DFT results

1. a-Si₃N₄ surface bearing 4.3 NH₂ groups and 4.3 NH groups per nm², reaction N-H* + MoCl5 → N-MoCl4* + HCl at a full inhibitor layer of methanesulfonic acid (bound by MeSO3H + NH2* → CH3SO3* + NH3; 3.4 per nm²), surface cell area 1.16 nm²: r2SCAN+rVV10 (remark: an unconfirmed saddle; one patch of a glass that a learned potential made; the slab has a lower form) Bader charge of the reacting N atom at the transition state -1.89 e, Bader charge of the reacting H atom at the transition state 0.44 e, Bader charge of the reacting Mo atom at the transition state 2.20 e, Bader charge of the reacting Cl atom at the transition state -0.59 e